Calculated properties

O4Sc2Sr in Cmcm by hybrid DFT (HSE06) => calculated largest energy gap near the Fermi level 4.492 eV, calculated HOMO-LUMO energy gap ΔEHL 4.492 eV
Si3Ti2 in P6_3/mmc, Mn incorporated on the Ti sublattice, 1 of 16 replaced by vdW-DF-C09 (remark: doubtful: it includes the strain energy of another functional's geometry) => energy of substitution 1.40 eV
CoCuSn2 in P-3m1 by DFT (PBEsol) => average volume per atom 17.3 A^3/atom
InAl3P2SbAs in Cm by PET-MAD-S 1.6 (machine-learned potential) => average volume per atom 24.4 A^3/atom
AsBiCl2Te2 in Cm by r2SCAN+D3(BJ) => formation enthalpy -0.55 eV atom⁻¹
CuGaU in P6_3/mmc, (10-10) slab, slab thickness = 4.0 Å by hybrid DFT (HSE06) (remark: doubtful) => work function φ 4.47 eV
Ag4MgNi2Pd2 in Immm by DFT (r2SCAN) => average volume per atom 15.1 A^3/atom
Zr6PdSn2 in P31m, neutral Sn vacancy, 27-atom cell by HISS => D(E) averaged from about 0.4 eV below to about 0.4 eV above EF 0.687 states/eV per atom